Computed values

Calculations on the gas-phase dissociative ionization e⁻ + PtMe2(cod) → PtMe2 + cod⁺ + 2 e⁻ (cod: 1,5-cyclooctadiene) with PBE0-D3(BJ)//ωB97X-D3(BJ) (remark: not checked against measurements) yield a thermodynamic energy threshold E_thr at 0 K of 10.92 eV.

Calculations on the gas-phase dissociative electron attachment e⁻ + GaMe(OMe) → GaMe + OCH3⁻ with B2GP-PLYP-D3(BJ)//ωB97X-D3(BJ) (remark: not checked against measurements) yield a thermodynamic energy threshold E_thr at 0 K of 0.88 eV.

With B2GP-PLYP-D3(BJ)//ωB97X-D3(BJ), we obtain for the gas-phase dissociative electron attachment e⁻ + InO(OH) → InO + OH⁻ (remark: not checked against measurements) a thermodynamic energy threshold E_thr at 0 K of 1.35 eV.

With r2SCAN-D4//ωB97X-D3(BJ), we obtain for the process e⁻ + GaCl2(OCH2CF3) → GaCl2⁻ + OCH2CF3 (DEA, gas phase) (remark: not checked against measurements) a thermodynamic energy threshold E_thr at 0 K of 0.62 eV.

Calculations on the gas-phase dissociative ionization e⁻ + HfF4(thf) → HfF4⁺ + THF + 2 e⁻ (thf: tetrahydrofuran) with PBE0-D3(BJ)//ωB97X-D3(BJ) (remark: not checked against measurements) yield a thermodynamic energy threshold E_thr at 0 K of 14.83 eV.

Calculations on the TeH⁻ + I dissociation channel of electron attachment to an isolated TeHI molecule with PBE0-D3(BJ)//ωB97X-D3(BJ) (remark: not checked against measurements) yield a thermodynamic energy threshold E_thr at 0 K of -0.34 eV.

With PBE0-D3(BJ)//ωB97X-D3(BJ), we obtain for the gas-phase dissociative ionization e⁻ + InBr3(NHMe2) → InBr3⁺ + HNMe2 + 2 e⁻ (remark: not checked against measurements) a thermodynamic energy threshold E_thr at 0 K of 11.42 eV.

With PBE0-D3(BJ)//ωB97X-D3(BJ), we obtain for the gas-phase dissociative ionization e⁻ + [GaH3]2 → GaH3⁺ (as loosely held pieces) + GaH3 + 2 e⁻ (remark: not checked against measurements) a thermodynamic energy threshold E_thr at 0 K of 11.20 eV.

Calculations on the gas-phase dissociative ionization e⁻ + In(NH3) → In + NH3⁺ + 2 e⁻ with CCSD(T)//ωB97X-D3(BJ) (remark: not checked against measurements) yield a thermodynamic energy threshold E_thr at 0 K of 10.37 eV.

Calculations on the gas-phase dissociative electron attachment e⁻ + GaMe3(PMe3) → GaMe3⁻ + PMe3 with B2GP-PLYP-D3(BJ)//ωB97X-D3(BJ) (remark: not checked against measurements) yield a thermodynamic energy threshold E_thr at 0 K of 1.02 eV.

With ωB97M-V//ωB97X-D3(BJ), we obtain for the gas-phase dissociative ionization e⁻ + RuH2Cl → RuHCl⁺ + H + 2 e⁻ (remark: not checked against measurements; a species has a lower, rearranged form) a thermodynamic energy threshold E_thr at 0 K of 11.04 eV.

With ωB97M-V//ωB97X-D3(BJ), we obtain for the gas-phase ion-pair formation e⁻ + MnH2 → MnH⁺ + H⁻ + e⁻ (remark: not checked against measurements) a thermodynamic energy threshold E_thr at 0 K of 9.28 eV.

Calculations on the gas-phase dissociative ionization e⁻ + PH2(NEt2) → PH(NEt2) + H⁺ + 2 e⁻ with r2SCAN-D4//ωB97X-D3(BJ) (remark: not checked against measurements) yield a thermodynamic energy threshold E_thr at 0 K of 16.55 eV.

Calculations on the gas-phase ion-pair formation e⁻ + CdMe → Cd⁺ + CH3⁻ + e⁻ with PBE0-D3(BJ)//ωB97X-D3(BJ) (remark: not checked against measurements) yield a thermodynamic energy threshold E_thr at 0 K of 9.30 eV.

Calculations on dissociative electron attachment to gas-phase TiCl2(NH2) forming NH2⁻ and TiCl2 with B2GP-PLYP-D3(BJ)//ωB97X-D3(BJ) (remark: not checked against measurements) yield a thermodynamic energy threshold E_thr at 0 K of 3.20 eV.

With ωB97M-V//ωB97X-D3(BJ), we obtain for the gas-phase dissociative electron attachment e⁻ + MoCl4(OtBu) → MoCl4⁻ + OtBu (remark: not checked against measurements) a thermodynamic energy threshold E_thr at 0 K of -0.51 eV.

Calculations on the gas-phase dissociative ionization e⁻ + SiMe(NEt2) → SiMe⁺ + NEt2 + 2 e⁻ with r2SCAN-D4//ωB97X-D3(BJ) (remark: not checked against measurements) yield a thermodynamic energy threshold E_thr at 0 K of 10.89 eV.

Calculations on the gas-phase dissociative electron attachment e⁻ + Ir(MeCp)2 → Ir(MeCp) + MeCp⁻ with PBE0-D3(BJ)//ωB97X-D3(BJ) (remark: not checked against measurements) yield a thermodynamic energy threshold E_thr at 0 K of 3.06 eV.

Calculations on the gas-phase dissociative ionization e⁻ + W(CO)2(N2) → W(CO)(N2)⁺ + CO + 2 e⁻ with ωB97M-V//ωB97X-D3(BJ) (remark: not checked against measurements) yield a thermodynamic energy threshold E_thr at 0 K of 8.82 eV.

Calculations on dissociative electron attachment to gas-phase AsH(SiH3) forming SiH3⁻ and AsH with CCSD(T)//ωB97X-D3(BJ) (remark: not checked against measurements) yield a thermodynamic energy threshold E_thr at 0 K of 1.13 eV.

With CCSD(T)//ωB97X-D3(BJ), we obtain for the gas-phase dissociative ionization e⁻ + SiClI3 → SiClI2 + I⁺ + 2 e⁻ (remark: not checked against measurements) a thermodynamic energy threshold E_thr at 0 K of 13.09 eV.

With B2GP-PLYP-D3(BJ)//ωB97X-D3(BJ), we obtain for the gas-phase electron–MoCl2(CO)3 collision process yielding the MoCl(CO)3⁺ fragment ion, a neutral Cl atom and 2 free electrons (remark: not checked against measurements; a ground state's spin is unsure) a thermodynamic energy threshold E_thr at 0 K of 11.56 eV.

Calculations on the gas-phase dissociative ionization e⁻ + RhCp2 → RhCp⁺ + Cp + 2 e⁻ with B2GP-PLYP-D3(BJ)//ωB97X-D3(BJ) (remark: not checked against measurements) yield a thermodynamic energy threshold E_thr at 0 K of 10.56 eV.

Calculations on the AlF2⁻ + Br dissociation channel of electron attachment to an isolated AlF2Br molecule with ωB97M-V//ωB97X-D3(BJ) (remark: not checked against measurements) yield a thermodynamic energy threshold E_thr at 0 K of 2.19 eV.

Calculations on the gas-phase dissociative electron attachment e⁻ + AlMe2Cl → AlMeCl + CH3⁻ with r2SCAN-D4//ωB97X-D3(BJ) (remark: not checked against measurements) yield a thermodynamic energy threshold E_thr at 0 K of 3.39 eV.

With CCSD(T)//ωB97X-D3(BJ), we obtain for the dissociative attachment process e + ZrBr2 → Br⁻ + ZrBr in the gas phase (remark: not checked against measurements; a ground state's spin is unsure) a thermodynamic energy threshold E_thr at 0 K of 1.52 eV.

With PBE0-D3(BJ)//ωB97X-D3(BJ), we obtain for the gas-phase dissociative ionization e⁻ + TiCp(NH2)2 → Ti(NH2)2⁺ + Cp + 2 e⁻ (remark: not checked against measurements) a thermodynamic energy threshold E_thr at 0 K of 10.48 eV.

Calculations on the gas-phase dissociative electron attachment e⁻ + TiCpH2 → TiCpH⁻ + H with r2SCAN-D4//ωB97X-D3(BJ) (remark: not checked against measurements; a ground state's spin is unsure) yield a thermodynamic energy threshold E_thr at 0 K of 1.94 eV.

Calculations on the SnHCl⁻ + H dissociation channel of electron attachment to an isolated SnH2Cl molecule with PBE0-D3(BJ)//ωB97X-D3(BJ) (remark: not checked against measurements) yield a thermodynamic energy threshold E_thr at 0 K of 0.13 eV.

Calculations on the gas-phase dissociative ionization e⁻ + ZnMe(NHMe) → ZnMe + NHMe⁺ (rearranged) + 2 e⁻ with r2SCAN-D4//ωB97X-D3(BJ) (remark: not checked against measurements) yield a thermodynamic energy threshold E_thr at 0 K of 9.23 eV.

Calculations on the gas-phase ion-pair formation e⁻ + AlF3(SMe2) → AlF3⁻ + Me2S⁺ + e⁻ with PBE0-D3(BJ)//ωB97X-D3(BJ) (remark: not checked against measurements) yield a thermodynamic energy threshold E_thr at 0 K of 8.72 eV.

With ωB97M-V//ωB97X-D3(BJ), we obtain for the gas-phase dissociative electron attachment e⁻ + thd → (CH3)3CCCHC(O)C(CH3)3 + O⁻ (parent molecule: the neutral radical of the 2,2,6,6-tetramethyl-3,5-heptanedionato ligand) (remark: not checked against measurements) a thermodynamic energy threshold E_thr at 0 K of 3.94 eV.